Relaxed structures from a DFT study of interstitial Cu at the Zn core of the 30° Shockley partial in ZnSe (F-43m)

They can include metastable forms and reference structures, such as a clean host or a free molecule. Learned potentials proposed many of the starting structures, and made any amorphous part.

The defect in the perfect supercell (CuSe288Zn288, charge -1), relaxed in r2SCAN:
577
Lattice="20.8208 -19.63 0 20.8208 19.63 0 0 0 16.0279" pbc="T T T"
Se 20.823 -17.174 0.004
Zn 23.138 -16.356 0.004
Se 16.195 -13.901 0.003
Se 23.135 -13.904 0.003
Zn 18.509 -13.083 0.004
Zn 25.449 -13.088 0.004
Se 11.569 -10.632 0.003
Se 18.508 -10.632 0.003
Se 25.446 -10.635 0.003
Zn 13.883 -9.814 0.003
Zn 20.821 -9.815 0.003
Zn 27.759 -9.818 0.004
Se 13.883 -7.361 0.003
Se 20.821 -7.362 0.003
Se 27.758 -7.364 0.003
Zn 9.26 -6.544 0.003
Zn 16.196 -6.544 0.003
Zn 23.133 -6.545 0.003
Zn 30.068 -6.547 0.005
Se 9.259 -4.091 0.004
Se 16.196 -4.091 0.003
Se 23.133 -4.092 0.003
Se 30.067 -4.093 0.004
Se 37.025 -4.098 0.013
Zn 4.637 -3.271 0.005
Zn 11.573 -3.273 0.004
Zn 18.509 -3.274 0.003
Zn 25.444 -3.273 0.003
Zn 32.372 -3.27 0.011
Se 4.632 -0.819 0.004
Se 11.57 -0.82 0.003
Se 18.509 -0.821 0.003
Se 25.448 -0.82 0.003
Se 32.387 -0.818 0.004
Se 39.333 -0.815 0.006
Zn 0.007 0.007 0.007
Zn 6.947 0 0.004
Zn 13.884 -0.003 0.003
Zn 20.823 -0.005 0.004
Zn 27.758 0 0.004
Zn 34.693 0.014 0.011
Se 20.824 2.448 0.004
Se 6.943 2.453 0.003
Se 13.883 2.451 0.003
Se 27.762 2.452 0.003
Se 34.701 2.461 0.004
Zn 9.256 3.269 0.003
Zn 16.196 3.265 0.004
Zn 23.137 3.266 0.004
Zn 30.073 3.273 0.004
Zn 37.015 3.279 0.005
Se 9.254 5.723 0.003
Se 16.196 5.72 0.004
Se 23.139 5.721 0.004
Se 30.076 5.725 0.003
Zn 11.567 6.537 0.004
Zn 18.51 6.533 0.005
Zn 25.452 6.539 0.004
Zn 32.388 6.546 0.003
Se 11.565 8.993 0.004
Se 18.512 8.99 0.005
Se 25.453 8.993 0.004
Zn 13.876 9.805 0.007
Zn 20.826 9.807 0.004
Zn 27.767 9.813 0.004
Se 13.879 12.262 0.006
Se 20.828 12.264 0.006
Se 27.767 12.266 0.004
Zn 16.188 13.074 0.01
Zn 23.144 13.084 0.004
Se 23.142 15.538 0.005
Zn 18.517 16.368 0.01
Zn 19.666 -16.354 2.006
Se 19.665 -13.903 2.007
Se 26.605 -13.906 2.007
Zn 15.038 -13.083 2.006
Zn 21.979 -13.086 2.006
Se 15.039 -10.631 2.007
Se 21.977 -10.633 2.007
Se 28.916 -10.636 2.007
Zn 10.414 -9.815 2.006
Zn 17.352 -9.814 2.006
Zn 24.29 -9.816 2.007
Se 10.415 -7.362 2.006
Se 17.352 -7.361 2.007
Se 24.289 -7.363 2.007
Se 31.228 -7.365 2.007
Zn 12.728 -6.544 2.006
Zn 19.665 -6.544 2.007
Zn 26.6 -6.546 2.006
Zn 33.536 -6.546 2.006
Se 5.79 -4.092 2.006
Se 12.728 -4.091 2.007
Se 19.665 -4.091 2.007
Se 26.599 -4.092 2.007
Se 33.543 -4.091 2.007
Zn 8.104 -3.272 2.007
Zn 15.041 -3.273 2.007
Zn 21.977 -3.275 2.007
Zn 28.908 -3.271 2.006
Zn 35.852 -3.268 2.006
Se 1.162 -0.818 2.006
Se 8.101 -0.819 2.007
Se 15.04 -0.82 2.007
Se 21.979 -0.822 2.007
Se 28.916 -0.819 2.007
Se 35.858 -0.817 2.007
Zn 3.478 0.002 2.006
Zn 10.415 -0.002 2.007
Zn 17.353 -0.004 2.007
Zn 24.291 -0.003 2.007
Zn 31.226 0.003 2.007
Zn 38.17 0.008 2.006
Se 17.353 2.45 2.007
Se 3.473 2.454 2.007
Se 10.412 2.451 2.007
Se 24.293 2.45 2.007
Se 31.231 2.454 2.007
Se 38.173 2.457 2.007
Zn 5.787 3.271 2.007
Zn 12.726 3.267 2.007
Zn 19.667 3.264 2.007
Zn 26.605 3.269 2.007
Zn 33.541 3.28 2.006
Se 12.725 5.721 2.007
Se 19.668 5.72 2.006
Se 26.608 5.723 2.007
Se 33.545 5.73 2.007
Zn 8.097 6.54 2.007
Zn 15.038 6.534 2.006
Zn 21.982 6.536 2.006
Zn 28.921 6.542 2.006
Se 15.039 8.991 2.007
Se 21.983 8.992 2.006
Se 28.922 8.995 2.006
Zn 10.407 9.81 2.006
Zn 17.352 9.805 2.006
Zn 24.297 9.81 2.006
Se 17.355 12.262 2.006
Se 24.297 12.265 2.006
Zn 19.669 13.083 2.006
Zn 26.612 13.085 2.006
Se 19.671 15.538 2.006
Zn 21.987 16.36 2.006
Se 20.823 -17.174 4.01
Zn 23.139 -16.356 4.009
Se 16.195 -13.901 4.01
Se 23.135 -13.904 4.01
Zn 18.509 -13.083 4.01
Zn 25.449 -13.088 4.01
Se 11.57 -10.632 4.01
Se 18.508 -10.632 4.01
Se 25.446 -10.635 4.01
Zn 13.883 -9.814 4.01
Zn 20.821 -9.815 4.01
Zn 27.758 -9.818 4.01
Se 13.883 -7.361 4.01
Se 20.821 -7.362 4.01
Se 27.758 -7.364 4.01
Zn 9.26 -6.544 4.01
Zn 16.196 -6.544 4.01
Zn 23.133 -6.545 4.01
Zn 30.068 -6.547 4.008
Se 9.259 -4.091 4.009
Se 16.196 -4.091 4.01
Se 23.133 -4.092 4.011
Se 30.066 -4.093 4.009
Se 37.025 -4.098 4.001
Zn 4.637 -3.271 4.008
Zn 11.573 -3.273 4.01
Zn 18.509 -3.274 4.01
Zn 25.444 -3.273 4.01
Zn 32.371 -3.27 4.002
Se 4.632 -0.819 4.01
Se 11.57 -0.82 4.01
Se 18.509 -0.821 4.01
Se 25.448 -0.82 4.01
Se 32.387 -0.818 4.01
Se 39.332 -0.815 4.007
Zn 0.007 0.007 4.006
Zn 6.947 0 4.01
Zn 13.884 -0.003 4.01
Zn 20.823 -0.005 4.01
Zn 27.758 0 4.01
Zn 34.693 0.014 4.002
Se 20.824 2.448 4.009
Se 6.943 2.452 4.01
Se 13.883 2.451 4.01
Se 27.762 2.452 4.01
Se 34.701 2.461 4.009
Zn 9.256 3.269 4.01
Zn 16.196 3.265 4.01
Zn 23.137 3.266 4.01
Zn 30.073 3.273 4.01
Zn 37.015 3.279 4.008
Se 9.254 5.723 4.01
Se 16.196 5.72 4.01
Se 23.139 5.721 4.009
Se 30.076 5.725 4.01
Zn 11.567 6.537 4.009
Zn 18.51 6.533 4.008
Zn 25.452 6.539 4.009
Zn 32.388 6.546 4.01
Se 11.565 8.993 4.01
Se 18.512 8.99 4.008
Se 25.453 8.993 4.009
Zn 13.876 9.805 4.006
Zn 20.827 9.807 4.008
Zn 27.767 9.813 4.009
Se 13.879 12.263 4.007
Se 20.828 12.264 4.007
Se 27.767 12.266 4.009
Zn 16.188 13.074 4.002
Zn 23.144 13.084 4.008
Se 23.142 15.538 4.008
Zn 18.517 16.368 4.002
Zn 35.793 -3.227 5.908
Zn 19.667 -16.352 6.012
Se 19.665 -13.902 6.013
Se 26.604 -13.906 6.013
Zn 15.038 -13.083 6.013
Zn 21.979 -13.085 6.013
Se 15.039 -10.632 6.014
Se 21.978 -10.633 6.013
Se 28.915 -10.636 6.013
Zn 10.414 -9.815 6.013
Zn 17.352 -9.814 6.013
Zn 24.291 -9.816 6.013
Se 10.414 -7.362 6.013
Se 17.352 -7.361 6.014
Se 24.29 -7.363 6.014
Se 31.226 -7.366 6.013
Zn 33.535 -6.555 6.004
Zn 12.727 -6.544 6.013
Zn 19.665 -6.544 6.014
Zn 26.601 -6.545 6.013
Se 5.793 -4.093 6.01
Se 12.727 -4.091 6.014
Se 19.665 -4.091 6.014
Se 26.602 -4.092 6.014
Se 33.526 -4.097 6.013
Zn 8.107 -3.272 6.012
Zn 15.04 -3.274 6.014
Zn 21.977 -3.274 6.014
Zn 28.911 -3.271 6.013
Se 1.162 -0.816 6.01
Se 8.101 -0.819 6.013
Se 15.04 -0.82 6.013
Se 21.979 -0.821 6.014
Se 28.916 -0.819 6.013
Se 35.858 -0.799 6.013
Zn 3.48 0.003 6.012
Zn 10.415 -0.002 6.013
Zn 17.353 -0.005 6.013
Zn 24.291 -0.003 6.013
Zn 31.225 0.004 6.01
Zn 38.178 0.012 6.003
Se 17.353 2.45 6.013
Se 3.473 2.454 6.013
Se 10.412 2.452 6.013
Se 24.293 2.451 6.013
Se 31.231 2.455 6.013
Se 38.173 2.459 6.013
Zn 5.788 3.271 6.013
Zn 12.726 3.266 6.013
Zn 19.667 3.261 6.012
Zn 26.605 3.269 6.013
Zn 33.541 3.277 6.013
Se 12.724 5.721 6.013
Se 19.67 5.717 6.01
Se 26.607 5.723 6.013
Se 33.545 5.728 6.014
Zn 8.097 6.54 6.013
Zn 15.038 6.531 6.012
Zn 21.984 6.534 6.012
Zn 28.92 6.542 6.013
Se 15.037 8.99 6.011
Se 21.984 8.991 6.011
Se 28.922 8.996 6.013
Zn 10.405 9.809 6.012
Zn 17.347 9.8 6.003
Zn 24.3 9.809 6.012
Se 17.36 12.26 6.003
Se 24.299 12.264 6.011
Zn 19.674 13.079 6.004
Zn 26.614 13.084 6.012
Se 19.675 15.534 6.003
Zn 21.99 16.366 6.003
Se 20.823 -17.171 8.016
Zn 23.14 -16.354 8.016
Se 16.195 -13.902 8.017
Se 23.135 -13.903 8.017
Zn 18.509 -13.083 8.017
Zn 25.449 -13.087 8.017
Se 11.569 -10.632 8.017
Se 18.508 -10.632 8.017
Se 25.447 -10.634 8.017
Zn 13.883 -9.814 8.017
Zn 20.821 -9.815 8.017
Zn 27.759 -9.818 8.017
Se 13.883 -7.361 8.017
Se 20.821 -7.362 8.017
Se 27.759 -7.364 8.017
Zn 9.26 -6.544 8.017
Zn 16.196 -6.544 8.017
Zn 23.133 -6.545 8.017
Zn 30.068 -6.546 8.016
Se 9.258 -4.091 8.017
Se 16.196 -4.091 8.017
Se 23.133 -4.092 8.017
Se 30.069 -4.092 8.017
Se 36.997 -4.078 7.985
Zn 4.648 -3.271 8.012
Zn 11.572 -3.273 8.017
Zn 18.509 -3.274 8.017
Zn 25.445 -3.273 8.017
Zn 32.372 -3.263 8.017
Se 4.631 -0.818 8.017
Se 11.57 -0.82 8.017
Se 18.509 -0.821 8.017
Se 25.447 -0.82 8.017
Se 32.383 -0.815 8.017
Se 39.331 -0.804 8.017
Zn 0.01 0.011 8.007
Zn 6.948 0 8.017
Zn 13.883 -0.004 8.017
Zn 20.822 -0.005 8.017
Zn 27.758 0 8.017
Zn 34.688 0.012 8.017
Se 20.823 2.449 8.017
Se 6.942 2.453 8.017
Se 13.882 2.45 8.017
Se 27.762 2.452 8.017
Se 34.701 2.459 8.017
Zn 9.256 3.268 8.017
Zn 16.196 3.263 8.017
Zn 23.136 3.266 8.017
Zn 30.073 3.273 8.017
Zn 37.014 3.279 8.016
Se 9.253 5.723 8.017
Se 16.196 5.72 8.017
Se 23.138 5.721 8.017
Se 30.076 5.725 8.017
Zn 11.566 6.535 8.016
Zn 18.513 6.522 8.011
Zn 25.452 6.538 8.017
Zn 32.388 6.546 8.017
Se 11.563 8.992 8.016
Se 18.519 8.985 8.003
Se 25.453 8.993 8.016
Zn 13.874 9.801 8.007
Zn 20.837 9.801 8.017
Zn 27.767 9.812 8.017
Se 13.868 12.261 8.017
Se 20.832 12.261 8.006
Se 27.766 12.266 8.017
Zn 16.169 13.048 7.974
Zn 23.153 13.075 8.016
Se 23.148 15.533 8.003
Zn 18.535 16.394 7.974
Zn 19.668 -16.352 10.021
Se 19.665 -13.902 10.021
Se 26.605 -13.904 10.021
Zn 15.038 -13.083 10.021
Zn 21.98 -13.085 10.021
Se 15.039 -10.632 10.021
Se 21.978 -10.633 10.021
Se 28.916 -10.635 10.021
Zn 10.414 -9.815 10.021
Zn 17.352 -9.814 10.021
Zn 24.291 -9.816 10.021
Se 10.414 -7.362 10.021
Se 17.352 -7.361 10.021
Se 24.29 -7.363 10.021
Se 31.226 -7.365 10.021
Zn 12.727 -6.544 10.021
Zn 19.665 -6.544 10.021
Zn 26.601 -6.545 10.021
Zn 33.531 -6.55 10.021
Se 5.789 -4.092 10.021
Se 12.727 -4.091 10.021
Se 19.665 -4.091 10.021
Se 26.601 -4.092 10.021
Se 33.531 -4.095 10.021
Zn 8.105 -3.272 10.021
Zn 15.04 -3.274 10.021
Zn 21.977 -3.274 10.021
Zn 28.91 -3.272 10.021
Zn 35.807 -3.236 10.02
Se 1.161 -0.801 10.021
Se 8.1 -0.82 10.021
Se 15.039 -0.82 10.021
Se 21.979 -0.821 10.021
Se 28.915 -0.819 10.021
Se 35.858 -0.804 10.021
Zn 3.487 0.011 10.021
Zn 10.415 -0.003 10.021
Zn 17.353 -0.005 10.021
Zn 24.291 -0.003 10.021
Zn 31.223 0.005 10.021
Zn 38.172 0.015 10.021
Se 17.353 2.45 10.021
Se 3.474 2.459 10.021
Se 10.411 2.45 10.021
Se 24.293 2.451 10.021
Se 31.231 2.456 10.021
Se 38.173 2.46 10.021
Zn 5.79 3.274 10.021
Zn 12.724 3.263 10.021
Zn 19.667 3.263 10.021
Zn 26.605 3.269 10.021
Zn 33.541 3.278 10.021
Se 12.72 5.718 10.021
Se 19.668 5.72 10.021
Se 26.607 5.723 10.021
Se 33.545 5.728 10.021
Zn 8.098 6.541 10.021
Zn 15.032 6.522 10.021
Zn 21.983 6.532 10.02
Zn 28.92 6.542 10.021
Se 15.022 8.986 10.021
Se 21.986 8.99 10.02
Se 28.922 8.996 10.021
Zn 17.353 9.675 10.021
Zn 10.406 9.809 10.021
Zn 24.302 9.806 10.02
Se 17.353 12.222 10.02
Se 24.3 12.263 10.02
Zn 19.717 13.049 10.02
Zn 26.616 13.085 10.02
Cu 17.357 14.716 10.019
Se 19.707 15.553 10.02
Zn 22.109 16.402 10.021
Se 20.823 -17.171 12.025
Zn 23.14 -16.354 12.025
Se 16.195 -13.902 12.024
Se 23.135 -13.903 12.024
Zn 18.509 -13.084 12.024
Zn 25.449 -13.087 12.024
Se 11.569 -10.632 12.024
Se 18.508 -10.632 12.024
Se 25.447 -10.634 12.024
Zn 13.883 -9.814 12.024
Zn 20.821 -9.815 12.024
Zn 27.759 -9.818 12.024
Se 13.883 -7.361 12.024
Se 20.821 -7.362 12.024
Se 27.759 -7.364 12.024
Zn 9.26 -6.544 12.024
Zn 16.196 -6.544 12.024
Zn 23.133 -6.545 12.024
Zn 30.068 -6.546 12.026
Se 9.258 -4.091 12.024
Se 16.196 -4.091 12.024
Se 23.134 -4.092 12.024
Se 30.069 -4.092 12.024
Zn 4.649 -3.271 12.03
Zn 11.572 -3.273 12.024
Zn 18.509 -3.274 12.024
Zn 25.445 -3.273 12.024
Zn 32.372 -3.264 12.024
Se 4.631 -0.818 12.024
Se 11.57 -0.82 12.024
Se 18.509 -0.821 12.024
Se 25.448 -0.82 12.024
Se 32.384 -0.816 12.024
Se 39.331 -0.804 12.024
Zn 0.01 0.011 12.034
Zn 6.948 0 12.024
Zn 13.883 -0.004 12.024
Zn 20.822 -0.005 12.024
Zn 27.758 0 12.025
Zn 34.688 0.012 12.024
Se 20.823 2.449 12.024
Se 6.942 2.453 12.024
Se 13.882 2.45 12.024
Se 27.762 2.452 12.024
Se 34.701 2.459 12.024
Zn 9.256 3.268 12.024
Zn 16.196 3.263 12.024
Zn 23.136 3.266 12.024
Zn 30.073 3.273 12.025
Zn 37.014 3.278 12.025
Se 9.253 5.722 12.024
Se 16.196 5.72 12.024
Se 23.138 5.721 12.024
Se 30.076 5.725 12.024
Zn 11.566 6.535 12.026
Zn 18.513 6.521 12.03
Zn 25.452 6.538 12.024
Zn 32.389 6.546 12.024
Se 11.564 8.992 12.025
Se 18.519 8.985 12.038
Se 25.453 8.993 12.025
Zn 13.874 9.801 12.034
Zn 20.837 9.801 12.024
Zn 27.767 9.812 12.024
Se 13.868 12.261 12.024
Se 20.832 12.261 12.034
Se 27.766 12.266 12.024
Zn 23.153 13.075 12.024
Se 23.149 15.533 12.039
Se 36.997 -4.077 12.056
Zn 16.17 13.048 12.066
Zn 18.535 16.394 12.066
Zn 19.667 -16.352 14.03
Se 19.665 -13.902 14.028
Se 26.605 -13.906 14.028
Zn 15.038 -13.083 14.028
Zn 21.979 -13.085 14.028
Se 15.039 -10.632 14.027
Se 21.978 -10.633 14.028
Se 28.915 -10.636 14.028
Zn 10.414 -9.815 14.027
Zn 17.352 -9.814 14.027
Zn 24.291 -9.816 14.028
Se 10.414 -7.362 14.027
Se 17.352 -7.362 14.027
Se 24.29 -7.363 14.027
Se 31.226 -7.366 14.028
Zn 33.535 -6.554 14.037
Zn 12.727 -6.544 14.027
Zn 19.665 -6.544 14.027
Zn 26.601 -6.545 14.028
Se 5.793 -4.093 14.032
Se 12.727 -4.091 14.027
Se 19.665 -4.091 14.027
Se 26.602 -4.092 14.027
Se 33.527 -4.097 14.028
Zn 8.107 -3.272 14.029
Zn 15.04 -3.274 14.027
Zn 21.977 -3.274 14.027
Zn 28.911 -3.271 14.029
Se 1.162 -0.816 14.031
Se 8.101 -0.819 14.028
Se 15.04 -0.82 14.028
Se 21.979 -0.821 14.027
Se 28.916 -0.819 14.028
Se 35.858 -0.8 14.028
Zn 3.48 0.003 14.029
Zn 10.415 -0.002 14.028
Zn 17.353 -0.005 14.028
Zn 24.291 -0.003 14.028
Zn 31.225 0.004 14.031
Zn 38.178 0.012 14.037
Se 17.353 2.45 14.028
Se 3.473 2.454 14.028
Se 10.412 2.452 14.028
Se 24.293 2.451 14.028
Se 31.231 2.454 14.028
Se 38.173 2.459 14.028
Zn 5.788 3.271 14.028
Zn 12.726 3.266 14.028
Zn 19.667 3.261 14.029
Zn 26.605 3.269 14.028
Zn 33.542 3.277 14.028
Se 12.724 5.721 14.028
Se 19.67 5.717 14.032
Se 26.607 5.723 14.028
Se 33.546 5.728 14.027
Zn 8.097 6.54 14.028
Zn 15.038 6.531 14.029
Zn 21.983 6.535 14.028
Zn 28.92 6.542 14.028
Se 15.037 8.99 14.031
Se 21.984 8.991 14.03
Se 28.922 8.996 14.028
Zn 10.406 9.809 14.03
Zn 17.347 9.8 14.037
Zn 24.3 9.809 14.029
Se 17.36 12.26 14.037
Se 24.299 12.264 14.03
Zn 19.674 13.08 14.036
Zn 26.614 13.084 14.028
Se 19.674 15.534 14.037
Zn 21.99 16.367 14.037
Zn 35.795 -3.228 14.13
